DFT results

HSE06 gives Al$_6$Si$_5$ (R-3c) (-1.6% biaxial strain parallel to (0001)) (remark: without LO-TO splitting) a top optical phonon of 455 cm⁻¹.
PBEsol predicts that PdInAu$_2$Sn$_2$ (R3m) (remark: without LO-TO splitting) has a top optical phonon of 173 cm⁻¹.
HSE06 gives GaAl3Sb3As (Pmm2) (-1.5% biaxial strain in the (100) plane) (remark: without LO-TO splitting) a top optical phonon of 358 cm⁻¹.
r²SCAN predicts that BaSrCu$_2$S$_2$F$_2$ (P4mm) (strained +2.4% in shear between [110] and [001]) (remark: without LO-TO splitting) has a top optical phonon of 310 cm⁻¹.
r²SCAN predicts that Ag$_4$Zn$_2$Si$_2$Se$_3$S$_5$ (P1) (remark: without LO-TO splitting) has a top optical phonon of 507 cm⁻¹.
LDA gives BaIn$_2$ (P6/mmm) (remark: without LO-TO splitting) a top optical phonon of 169 cm⁻¹.
MACE-MPA-0 (machine-learned potential) predicts that Ga$_3$AlSbP$_3$ (Pm) (in the Ga$_3$AlSbAs$_3$ lattice) (remark: without LO-TO splitting) has a top optical phonon of 333 cm⁻¹.
r²SCAN gives Mg$_3$Er (Fm-3m) (remark: without LO-TO splitting) a top optical phonon of 241 cm⁻¹.
PBEsol gives Y$_2$ZnIn (Fm-3m) (remark: without LO-TO splitting) a top optical phonon of 156 cm⁻¹.
r²SCAN gives Na$_2$CaSiSe$_4$ (I-42m) (remark: without LO-TO splitting) a top optical phonon of 405 cm⁻¹.
HSE06 gives Ti$_5$Ni$_3$ (P4/mmm) (remark: without LO-TO splitting) a top optical phonon of 319 cm⁻¹.
HISS gives NiCo (Pm-3m) (remark: without LO-TO splitting) a top optical phonon of 260 cm⁻¹.